Q: What does diffusion Monte Carlo on cohesion (with LDA's fixed nodes, against r2SCAN+rVV10) give for TeO3 (R-3c)?
A: The ΔE_coh (DMC − DFT) is -0.52 eV/atom.

Task: estimate the r²SCAN result for Y4B3 (P21/c).
Answer: computed E_gap 0.00 eV

Q: What does r²SCAN give for Ca2ZrO3 (R-3)?
A: The average volume per atom is 13.7 Å3/atom.

Task: estimate the r²SCAN result for Ta3Nb2Ir15 (P4/mmm).
Answer: shear modulus G 228 GPa and tensile modulus 561 GPa

Task: estimate the r²SCAN result for Zn3WO5 (P3, No. 143).
Answer: formation enthalpy -1.70 eV/atom

Q: What does HSE give for Ca2MgCdAs2I2 (P3m1, No. 156)?
A: The average volume per atom is 31.6 Å3/atom.

Q: What does r2SCAN+U give for CrV2O6 (Pc, No. 7)?
A: The total magnetic moment per atom is 0.44 μB/atom.

Experimentally, CoF3 (rhombohedral VF3 type, R-3c) has an ordered moment of 4.4 μB (for Co, neutron diffraction).
Task: estimate the r2SCAN+U result for CoF3 (C2/c).
Answer: maximum on-site magnetic moment 3.11 μB, μ0M 0.00 T and magnetic energy difference ΔE = E_other − EFM (lowest-energy other order) -130 meV per magnetic atom

Q: What does r²SCAN give for LaO2 (C2/m)?
A: The K0 is 79 GPa.

Q: What does r²SCAN give for orthorhombic magnesium tin nitride?
A: The calculated density is 5.10 g/cm3, the energy above the convex hull of competing phases is -111 meV/atom and the E_coh per atom is 4.14 eV/atom.

Task: estimate the r2SCAN+rVV10 result for ZnGaSe2 (P-3m1).
Answer: average volume per atom 22.4 Å3/atom

Task: estimate the r²SCAN result for Ca5ZnO6 (C2/m).
Answer: average volume per atom 13.1 Å3/atom